Simulation summary

Compound  Space group  Case  Functional  Result
AlInGa2As4  #115  -1.5% strain applied along the [110] axis  MACE-MPA-0 (machine-learned potential)  ΔE vs. the undeformed cell 0.726 meV/atom; σ (uniaxial, tension positive) -0.625 GPa
GaAl5N6  #157  -2% (11-20) biaxial strain  HSE06@PBE  theoretical band gap 5.12 eV